DFT results

SrY2Ge2Te in Pmmn, (001) surface by r2SCAN → γ_surf 0.2 J m⁻²
Ta8W7Au6(0 0 1) surface in Fmmm by r2SCAN → γ_surf 1.7 J m⁻²
MgIn2GeN4 in I-42m by r2SCAN (remark: no self-trapped carrier was found) → self-trapping energy of the hole polaron 0.00 eV
CdBe3Te4 in I-42m by r2SCAN → mass per unit volume 5.31 g/cm^3, energy relative to competing phases 40 meV/atom, crystal binding energy relative to isolated atoms 3.14 eV/atom
RhPdCu2ZnAl3 in P4/nmm by HSE06 → calculated E_g 0.0 eV
Y2CoOs3Si4 in P42/nnm, neutral missing Y atom by r2SCAN → change in total cell magnetization due to one vacancy 0.00 Bohr magnetons
Li15GdCO7 in Cm by HSE06 → calculated minimum direct band gap 2.85 eV
ordered Cs1.875Na0.125PdI2Cl4(0 1 0) surface in Imm2 by r2SCAN → γ_surf 0.3 J m⁻²
TiCo6Al in Fm-3m by r2SCAN → average vacancy-set energy 1.50 eV
L12 NiPt3 in Pm-3m by r2SCAN → mass per unit volume 18.73 g/cm^3, energy relative to competing phases 13 meV/atom, crystal binding energy relative to isolated atoms 5.51 eV/atom, total density of states (TDOS) at E_F 1.30 per eV per atom
FeTiN2 in I41/amd by r2SCAN → shear modulus G 149 GPa, Young's modulus E 373 GPa
Na2Zn11S12 in P-3m1 by r2SCAN+rVV10 → bulk modulus B 64 GPa
Ba4Cu3O7 in I-43m, ion: O, by: vacancy, directions: 3 by r2SCAN+U (on a learned potential's structures, which DFT didn't relax again where its forces were small, with any size correction from that potential's own relaxations) (remark: here with no correction for the supercell's size) → E_m (O vacancy, 3D) 0.52 eV
AgAl2F7(1 0 0) surface in P-1 by r2SCAN → γ_surf 0.6 J m⁻²
Ge3B7As3N7 in P-3 by r2SCAN → net magnetic moment μ 0.0 μB per atom
BeGaAl2GeN5(1 0 1) surface in C2221 by r2SCAN → γ_surf 2.3 J m⁻²
YNiSi in I41md by PBEsol → enthalpy of formation -0.9 eV/atom
Ta2Nb2WRe3 in Pn-3m, (321) surface by r2SCAN → γ_surf 3.5 J m⁻²
(HBr)(HI) in Pmn21 by r2SCAN+rVV10 → mass per unit volume 3.48 g/cm^3, energy relative to competing phases 9 meV/atom, crystal binding energy relative to isolated atoms 2.03 eV/atom
Dy2Ge3O9 in P-1 by HSE06 (remark: 4f levels left out) → calculated E_g 5.2 eV
TaVO5(1 0 0) surface in Pnma, on: cation by r2SCAN+U+rVV10 → cation-site H2O adsorption energy -1.14 eV, cation-site NH3 adsorption energy -1.57 eV, relative energy of adsorption ΔE_ad(H2O) − ΔE_ad(NH3) at a surface metal or metalloid ion 0.44 eV
LuPaO4 in I41/amd by HSE06 → calculated E_g 4.3 eV
hafnium pyroarsenate (HfAs2O7) in Cc by r2SCAN → atomic volume 15 Å³/atom
Mg4Ti7N12 in C2 by r2SCAN → bulk modulus B 197 GPa